{"formula": "Fe8Li3ZnGe4", "sg": "I4/mmm", "xc": "GAM", "remark": "doubtful", "enthalpy of formation [eV/atom]": 0.15}
{"formula": "LaPt2P", "sg": "Cmmm", "xc": "MACE-MPA-0 (machine-learned potential)", "remark": "without LO-TO splitting", "maximum zone-center phonon frequency (no LO-TO splitting) [cm⁻¹]": 377}
{"formula": "Ba2AlBiO6", "sg": "Fm-3m", "xc": "HSE06", "calculated smallest direct gap [eV]": 1.381}
{"formula": "PbZnSeTe", "sg": "P3m1", "xc": "r²SCAN", "enthalpy of formation [eV/atom]": -0.48}
{"formula": "ordered ReAl0.5Ga0.5Si", "sg": "Pmma", "xc": "PBEsol", "volume [Å³/atom]": 13.5}
{"formula": "C2H6Hg2O6Se2", "sg": "C2/c", "case": "at a pressure of 6 GPa", "xc": "HSE06+D3", "a-axis lattice constant [Å]": 14.23, "lattice constant b [Å]": 8.043, "c-axis lattice parameter [Å]": 8.606, "ρ [g/cm3]": 5.751, "mean distance to the closest neighbouring atom [Å]": 1.465, "mean distance between the selenium site and the 3 closest atoms [Å]": 1.636}
{"formula": "Nb2MoO8", "sg": "Cmm2", "case": "(001) biaxial strain, ε = +3%", "xc": "N12-SX", "calculated smallest direct gap [eV]": 2.987}
{"formula": "Ce2FeGe4", "sg": "Amm2", "case": "+2% uniaxial strain along [100]", "xc": "PBEsol", "volume [Å³/atom]": 19.7}
{"formula": "Hf2TiSiO8", "sg": "P2/m", "case": "at a pressure of 3 GPa", "xc": "GLLB-SC", "calculated Eg [eV]": 4.25}
{"formula": "Ag4PbGeSe2Te4", "sg": "Cm", "xc": "PBEsol", "enthalpy of formation [eV/atom]": -0.06}
{"formula": "PbGeBr4", "sg": "P2/m", "xc": "rVV10", "VRH shear modulus G [GPa]": 9.03, "modulus of elasticity (Hill average) [GPa]": 23.50, "energy relative to the C2 phase [meV/atom]": 0.300, "Poisson's ratio (Voigt–Reuss–Hill average)": 0.301}
{"formula": "ordered Mg0.25Hg0.5Zn0.25Te", "sg": "P-4m2", "case": "at the lattice parameters of CdHg2ZnTe4", "xc": "HSE12", "calculated smallest direct gap [eV]": 1.390}